formula & space group & method & conduction-band effective mass [m_e] \\
\hline
Na$_{2}$H$_{2}$BiI & No. 6 & DFT (PBEsol) & 0.12 \\
ordered Mg$_{0.5}$Zn$_{0.5}$Sc$_{2}$Se$_{4}$ & No. 216 & DFT (PBEsol) & 0.25 \\
In4P3As & Cm & PBE+D3 & 0.03 \\
LaGe$_{2}$TaO$_{8}$ & No. 119 & rSCAN & 0.45 \\